Calculated properties

With harmonic transition-state theory on r2SCAN+rVV10//rev-vdW-DF2, we obtain for CH2CC* + O* → CHCC* + OH* on Mo(111) (remark: the same calculation in rev-vdW-DF2 missed its lab check on barriers) a log10 of the forward rate constant in site⁻¹ s⁻¹ at 200 °C and unit coverages of 0.5, a log10 of the forward rate constant in site⁻¹ s⁻¹ at 300 °C and unit coverages of 2.7, a log10 of the forward rate constant in site⁻¹ s⁻¹ at 400 °C and unit coverages of 4.2 and a log10 of the reverse reaction rate per site in s⁻¹ at unit coverages and 300 °C of 6.5.

With harmonic transition-state theory on RPBE//rev-vdW-DF2, we obtain for the reaction Ru(cyclo[CCHCHCHCHCH])(tmm)* → Ru(tmm)* + cyclo[CCHCHCHCHCH]* on Ru(0001) (tmm: trimethylenemethane) a log10 of the forward rate constant in s⁻¹ at 200 °C of 4.4, a log10 of the forward rate constant in s⁻¹ at 300 °C of 5.9, a log10 of the forward rate constant in s⁻¹ at 400 °C of 6.9 and a log10 of the reverse reaction rate per site in s⁻¹ at unit coverages and 300 °C of 10.1.

Calculations on CF3C(O)2CHC(CF3)O* dissociation into CHC(CF3)O* and CF3C(O)O* on Rh(211) with harmonic transition-state theory on r2SCAN+rVV10//rev-vdW-DF2 (remark: the same calculation in rev-vdW-DF2 missed its lab check on barriers; the slab's lower magnetic state isn't used) yield a log10 of the forward rate constant in s⁻¹ at 200 °C of 5.3, a log10 of the forward rate constant in s⁻¹ at 300 °C of 6.8, a log10 of the forward rate constant in s⁻¹ at 400 °C of 7.8 and a log10 of the reverse reaction rate per site in s⁻¹ at unit coverages and 300 °C of -2.7.